DFT results

According to r2SCAN with HSE06 band edges, a selenium-site vacancy (VSe) in Cu<sub>2</sub>CdGeSe<sub>3</sub>S (space group Cm) (2a position (0.63, 0, 0.21), optimal growth conditions for forming this defect) (remark: further charges may be stable) has a formation energy with Fermi level at valence band top (charge 0) of 1.62 eV.
According to HSE06, a configurationally random alloy of Sr<sub>1.5</sub>Ba<sub>1.5</sub>V<sub>2</sub>O<sub>8</sub> (space group R-3m) has a theoretical band gap with spin-orbit coupling of 5.32 eV, a theoretical least direct gap of 5.57 eV and a theoretical gap bowing of 0.03 eV.
According to r2SCAN, a SrMgIn<sub>3</sub>(101) slab (space group I-4m2) (outermost layer Sr, subsurface In) has a work function of 2.57 eV.
According to r2SCAN, a Sc<sub>2</sub>Rh<sub>4</sub>InAl(101) slab (space group P4/mmm) (outermost layer half a plane of Sc, subsurface Rh) has a work function of 3.10 eV.
At the r2SCAN+rVV10 level, a neutral Se vacancy in Cd2Zn2TeSe3 (space group C2) (site 2b at 0 0.74 0.5, Se-rich) shows a unrelaxed formation energy of 4.18 eV and a change of net moment of 0.0 μB.
At the r2SCAN+rVV10 with HSE06 band edges level, a sulfur-on-germanium antisite defect (SGe) in Ge<sub>2</sub>SiS<sub>4</sub> (space group P2<sub>1</sub>/c) (4e site, x = 0.03, y = 0.17, z = 0.28, in the growth limit that most favours the defect) shows a formation energy with Fermi level in mid gap of 1.73 eV.
At the HSE06 level, a copper-site vacancy (VCu) in AgCuGa<sub>2</sub>Te<sub>2</sub>Se<sub>2</sub> (space group C2) shows a transition level above valence band (0/-1) of 0.04 eV and a transition level below conduction band (0/-1) of 1.15 eV.
According to r2SCAN with HSE06 band edges, oxygen on the selenium site (OSe) in RuAsSe (space group P2<sub>1</sub>) (on the 2a site, fractional coordinates 0.16, 0.37, 0.57) has an emission width at 300 K (hole capture at charge -1) of 0.31 eV.
At the HSE06 level, a hafnium-site vacancy (VHf) in hafnium titanate (space group I4<sub>1</sub>/a) shows a transition level above valence band (+4/+3) of 1.26 eV, a transition level below conduction band (+4/+3) of 3.71 eV, a transition level above valence band (0/-4) of 1.65 eV and a transition level below conduction band (0/-4) of 3.32 eV.
At the r2SCAN on a learned potential's paths level, O migration by the vacancy mechanism in BaSr3Ti4O12 (space group I4mm) (charge: -2, path: the easiest that leads in all three directions) shows a migration barrier in all three directions of 0.58 eV.
At the r2SCAN with HSE06 band edges level, a nitrogen-site vacancy (VN) in Al<sub>11</sub>O<sub>15</sub>N (space group P1) (remark: further charges may be stable) shows a transition level above valence band (+3/+2) of 1.70 eV, a transition level below conduction band (+3/+2) of 4.25 eV, a transition level above valence band (+2/+1) of 1.72 eV, a transition level below conduction band (+2/+1) of 4.24 eV, a transition level above valence band (+1/0) of 5.30 eV and a transition level below conduction band (+1/0) of 0.66 eV.
According to r2SCAN, an YCo<sub>3</sub>(10-11) slab (space group R-3m) (outermost layer Co, subsurface Y) has a work function of 3.21 eV.